ordered Hf0.75Zr0.25 in Cmmm; BLYP; heat of formation 0.06 eV/atom
Zr3CoNi2Ga3 intermetallic in P-62m; PET-OMat-S (machine-learned potential); heat of formation -0.62 eV/atom